| Formula | System | Method | Remark | 0 K thermochemical threshold energy [eV] |
|---|---|---|---|---|
| the gas-phase ion-pair formation e⁻ + GaMe2(OH2) → GaMe2⁻ + H2O⁺ + e⁻ | - | PBE0-D3(BJ)//ωB97X-D3(BJ) | not checked against measurements | 11.80 |
| dissociative electron ionisation of an isolated CF3CH2I molecule into CF3⁺, neutral CH2I and 2 outgoing electrons | parent molecule: 1,1,1-trifluoro-2-iodoethane | PBE0-D3(BJ)//ωB97X-D3(BJ) | - | 13.00 |
| the gas-phase ion-pair formation e⁻ + GeH2Cl → GeH2⁺ (as loosely held pieces) + Cl⁻ + e⁻ | - | r²SCAN-D4//ωB97X-D3(BJ) | not checked against measurements | 8.60 |
| gas-phase dissociative ionization e⁻ + Hf(EtCp)(NMe2)2 → Hf(EtCp)(NMe2) + NMe2⁺ + 2 e⁻ | - | r²SCAN-D4//ωB97X-D3(BJ) | not checked against measurements; a ground state's spin is unsure; the ion is taken intact, though it has a lower isomer | 12.55 |
| gas-phase ion-pair formation e⁻ + AlCl(OSiMe3) → Al(OSiMe3)⁺ + Cl⁻ + e⁻ | - | B2GP-PLYP-D3(BJ)//ωB97X-D3(BJ) | not checked against measurements | 7.93 |
| gas-phase dissociative ionization e⁻ + YCl2(OiPr) → YCl(OiPr)⁺ + Cl + 2 e⁻ | - | PBE0-D3(BJ)//ωB97X-D3(BJ) | not checked against measurements | 11.08 |
| the gas-phase dissociative electron attachment e⁻ + Si(OH)3(OEt) → Si(OH)2(OEt) + OH⁻ | - | ωB97M-V//ωB97X-D3(BJ) | not checked against measurements | 4.22 |
| electron-impact ion-pair formation from gas-phase SO2Br2 giving rearranged SO2Br⁺ and Br⁻ | - | r²SCAN-D4//ωB97X-D3(BJ) | not checked against measurements | 8.58 |
| gas-phase dissociative ionization e⁻ + Ru(dmbd)(CO)2 → Ru(dmbd)(CO)⁺ + CO + 2 e⁻ | dmbd: 2,3-dimethylbutadiene | PBE0-D3(BJ)//ωB97X-D3(BJ) | not checked against measurements | 8.70 |
| gas-phase dissociative electron attachment e⁻ + BMe(NMe2)2 → B(NMe2)2 + CH3⁻ | - | PBE0-D3(BJ)//ωB97X-D3(BJ) | not checked against measurements | 4.20 |
| the gas-phase dissociative ionization e⁻ + MeNHNH2 → CH3NNH2⁺ + H + 2 e⁻ | parent molecule: methylhydrazine | B2GP-PLYP-D3(BJ)//ωB97X-D3(BJ) | this method's mean absolute error is over its lab check's limit | 10.24 |
| electron-impact dissociative attachment of IrCl3Br gas forming IrCl2Br and Cl⁻ | - | B2GP-PLYP-D3(BJ)//ωB97X-D3(BJ) | not checked against measurements; a ground state's spin is unsure | -1.29 |